DFT results

optB88-vdW gives titanium tantalum silicide (Ti3Ta3Si4) (Amm2, No. 38) a DOS within ~0.2 eV of E_F of 0.349 states/eV per atom.

rVV10 gives scandium carbide (Sc2C) (P-3m1, No. 164) (-2.25% biaxial strain parallel to (0001), zero out-of-plane strain) a DOS within ~0.2 eV of E_F of 0.822 states/eV per atom, a mean Fermi speed of 2.019 10⁵ m/s, a total energy per atom referenced to zero strain of 14.53 meV/atom and a mean in-plane stress (negative in compression) of -6.024 GPa.

WC gives intermetallic Ru3Pt (Imm2, No. 44) a DOS within ~0.2 eV of E_F of 1.095 states/eV per atom and a mean Fermi speed of 3.835 10⁵ m/s.

LDA (VWN) predicts that Ge2HgS2Te (P-3m1, No. 164) (1.5 GPa) has a DOS within ~0.2 eV of E_F of 0.203 states/eV per atom.

LAK predicts that Rb2Cd2SbBi (P4mm, No. 99) (in the unit cell of Rb2Cd2AsBi) has a DOS within ~0.2 eV of E_F of 0.056 states/eV per atom.

BLYP gives yttrium oxide (YO2) (P42/mnm, No. 136) a DOS within ~0.2 eV of E_F of 1.869 states/eV per atom.

SG4 gives intermetallic TiW8 (I4/mmm, No. 139) a DOS within ~0.2 eV of E_F of 0.345 states/eV per atom.

HSE06 predicts that Ta5Mn4Rh (P4/mmm) has a DOS within ~0.2 eV of E_F of 0.414 states/eV per atom.

WC gives intermetallic NiAu (Pm-3m, No. 221) a DOS within ~0.2 eV of E_F of 1.402 states/eV per atom and a mean Fermi speed of 2.265 10⁵ m/s.

TASK gives intermetallic WRh2Ga (I4/mmm, No. 139) a DOS within ~0.2 eV of E_F of 0.618 states/eV per atom and a mean Fermi speed of 3.817 10⁵ m/s.

MS-PBEl gives SrCu2GeSb2 (P-3m1, No. 164) a DOS within ~0.2 eV of E_F of 0.146 states/eV per atom.

PBEsol gives Si2C3 (R3m) (at 6 GPa) (remark: doubtful: the cells may differ in a second way, such as a distortion that only some of them made, so their differences needn't come from the stated change) a DOS within ~0.2 eV of E_F of 0.062 states/eV per atom.

WC predicts that intermetallic VCu2 (Immm, No. 71) has a DOS within ~0.2 eV of E_F of 0.757 states/eV per atom and a mean Fermi speed of 2.573 10⁵ m/s.

r2SCAN gives intermetallic Ta4Ni (I4/m, No. 87) (in the unit cell of Ta4Pd) a DOS within ~0.2 eV of E_F of 1.087 states/eV per atom.

TASK predicts that rock salt HfN has a DOS within ~0.2 eV of E_F of 0.283 states/eV per atom and a mean Fermi speed of 11.56 10⁵ m/s.

r2SCAN predicts that intermetallic Pd2In3 (P-3m1, No. 164) (biaxial ε_∥ = +2.4%, (0001) plane) has a DOS within ~0.2 eV of E_F of 0.290 states/eV per atom and a mean in-plane stress (negative in compression) of 3.923 GPa.

r2SCAN+rVV10 predicts that BaSrScTiO6 (F-43m, No. 216) has a DOS within ~0.2 eV of E_F of 0.598 states/eV per atom.

PBEsol gives intermetallic MnPd2Al (P4/mmm, No. 123) (remark: not the ground state) a DOS within ~0.2 eV of E_F of 0.476 states/eV per atom, a mean Fermi speed of 3.638 10⁵ m/s, a spin polarization near E_F of -57.12 % and a maximum spin magnetic moment on a single atom of 3.710 Bohr magnetons. In the lab, MnPd2Al (phase not stated) shows an ordered moment of 4.4 μB (for Mn, disordered, neutron diffraction).

TM gives intermetallic Mg3Au2Zn (Cmmm, No. 65) (-3% strain applied along the [010] axis) (remark: doubtful: the k-mesh, or the interpolation on it, may be too coarse) a DOS within ~0.2 eV of E_F of 0.265 states/eV per atom.

MS1 gives Pb5Ge2Sn3 (Imm2, No. 44) a DOS within ~0.2 eV of E_F of 0.207 states/eV per atom.

WC gives intermetallic RhCu2Al3 (P-3m1, No. 164) a DOS within ~0.2 eV of E_F of 0.229 states/eV per atom.

HLE17 gives intermetallic CoNi4Cu3 (P2/m, No. 10) a DOS within ~0.2 eV of E_F of 0.743 states/eV per atom, a spin polarization near E_F of -60.96 % and a maximum spin magnetic moment on a single atom of 1.840 Bohr magnetons.

MS-B86bl predicts that titanium oxide (Ti4O5) (I4/m, No. 87) (biaxial ε_∥ = -2%, (100) plane) has a DOS within ~0.2 eV of E_F of 0.431 states/eV per atom, a total energy per atom referenced to zero strain of -0.141 meV/atom and a mean in-plane stress (negative in compression) of -4.119 GPa.

SCAN predicts that barium palladium antimonide (BaPd2Sb2) (I4/mmm, No. 139) (+3.6% strain applied along the [100] axis) has a DOS within ~0.2 eV of E_F of 0.411 states/eV per atom.